First-principles data

According to DFT (r2SCAN), the Mo_Ru + H_i defect complex in Ru (ruthenium metal) [P6₃/mmc] (supercell of 96 sites, pair distance 1.99 Å, 4 shared host neighbours, H with 5 neighbouring Ru) has a shortest H-Ru distance of 1.90 Å.